{"compound": "gas-phase reaction CrBr4 → CrBr3 + Br", "method": "CCSD(T)//PBE0-D3(BJ)", "remark": "the program warned about an electronic state", "bond dissociation energy at 298 K (as an enthalpy) [kJ mol⁻¹]": 184.3}